The point defect Au_Mg⁰ (7-fold site) in intermetallic Mg₄NiAu₂ (space group R3̄m) (supercell size: 28 atoms, reference: pure elements) was studied in PBEsol, where its formation energy equals 0.53 eV.

The point defect Vac_Cu⁰ in Ni₅CuGe₂ (nickel copper germanide) (space group Pbam) (supercell size: 32 atoms, reference: pure elements) was studied in PBEsol, where its formation energy equals 0.89 eV.

The point defect As_Sc⁰ in CaScAsO (space group Pmma) (supercell size: 32 atoms, reference: pure elements) was studied in PET-OMAD-S (machine-learned potential) (remark: doubtful: the cell isn't fully relaxed), where its formation energy equals 4.74 eV.

The point defect Vac_Br⁰ in Al₂S₂ClBr (space group Cm) (supercell size: 36 atoms, reference: pure elements) was studied in r²SCAN+D3(BJ), where its formation energy equals 3.40 eV.

The point defect Vac_Ti⁰ in intermetallic Ti₆Ru₇Al₁₆ (space group Fm3̄m) (supercell size: 29 atoms, reference: pure elements) was studied in r2SCAN, where its formation energy equals 1.67 eV.

Within HSE06, the point defect Ge_Rh⁰ in La₅Rh₂Ge (lanthanum rhodium germanide) (space group Fmmm) (supercell size: 32 atoms, reference: pure elements) (remark: doubtful: it includes the strain energy of another functional's geometry) is found to have a formation energy of -0.39 eV.

The point defect Vac_Cu⁰ (next to 2 Ag, 8 Cu and 2 Ir) in intermetallic IrAgCu₆ (space group P4/mmm) (supercell size: 32 atoms, reference: pure elements) was studied in LDA (remark: doubtful: it includes the strain energy of another functional's geometry), where its formation energy equals 1.81 eV.

Within PBEsol, the point defect Vac_Pd⁰ in PdPtGe (palladium platinum germanide) (space group P6₃mc) (supercell size: 36 atoms, reference: pure elements) is found to have a formation energy of 1.07 eV.

Within r²SCAN+rVV10, a neutral Co vacancy (9-fold site) in Sc3Co2In4 (space group P-6) (27-atom cell, from the pure elements) (remark: doubtful: it includes the strain energy of another functional's geometry) is found to have a formation energy of 1.16 eV.

The point defect Vac_Ir⁰ in intermetallic IrPd₃Al₄ (space group R3) (supercell size: 32 atoms, reference: pure elements) was studied in PBEsol, where its formation energy equals 2.15 eV.

Within r2SCAN, the point defect Vac_Na⁰ in KNaAl₂Si₂ (potassium sodium aluminum silicide) (space group P4mm) (supercell size: 48 atoms, reference: pure elements) is found to have a formation energy of 0.89 eV.

A neutral Se-on-Te antisite (site 4 of 4) in TaWSe2Te2 (space group P3m1) (36-atom cell, from the pure elements) was studied in SevenNet-l3i5 (machine-learned potential) (remark: doubtful: it includes the strain energy of another functional's geometry), where its formation energy equals -0.63 eV.